DFT results

PBEsol (partly with r2SCAN force constants) + T-matrix and Boltzmann transport gives gold incorporated on the germanium sublattice (AuGe) in zinc-blende GeSi (modeled as ordered, q = +1 defects at 1E20/cm³, no phonon scattering by electrons or holes) (remark: the same calculation in r2SCAN missed its lab check on dopants that give free carriers; rough, as its electronic state depends on the k-points; the real, disordered material conducts heat much less well; the force constants are rough) a relative decrease in lattice thermal conductivity κL at room temperature of 81 % and an additional thermal resistivity at room temperature of 39 m K/kW.
harmonic transition-state theory on RPBE//rev-vdW-DF2 gives the reaction Mo((CH3)3CN)2Cl2* → Mo((CH3)3CN)Cl2* + (CH3)3CN* on Mo(110) precovered with 24.0 B per nm² (in-plane cell area 1.75 nm²) (remark: the barrier may be far too high, as the path may not begin at the reactant's lowest pose; the search may have missed a lower arrangement of the layer; may be too fast, as any rise to the separated fragments isn't counted) a log10 of the fraction of gas-phase collisions with the surface that lead to reaction at 300 °C of -16.9.